First-principles data

## vacuum-separated HfO2 (011) slab containing 4 cation layers and constructed from the monoclinic structure (space group P21/c), clean surface
HSE06 on r2SCAN+rVV10 geometries results
remark: not checked against measurements; the k-mesh can miss a band edge
E_vac − E_CBM(bulk) averaged over both faces: 1.41 eV

## nonpolar o-phase (Pbcn) Hf0.5Zr0.5O2 (101) film with 5 layers of metal ions and vacuum on both sides, hkl relative to a 4.9 Å × 5.7 Å × 5.2 Å cell, alternating Hf and Zr cation planes, unpassivated
HSE06 on r2SCAN+rVV10 geometries results
remark: not checked against measurements; it may have no barrier to the lower form; only metastable; the k-mesh can miss a band edge
depth of the bulk conduction band minimum below the higher of the two surface vacuum levels: 1.40 eV
EA (bulk band edge, lower-vacuum-level surface): 1.01 eV

## vacuum-separated ZrO2 (-111) slab containing 8 cation layers and constructed from the monoclinic structure (space group P21/c), per face and per 44 Å² cell: 4 O exchanged, each for 2 F
one-shot HSE06 on r2SCAN+rVV10 orbitals and geometries results
remark: not checked against measurements; the k-mesh can miss a band edge
E_vac − E_CBM(bulk) averaged over both faces: 4.95 eV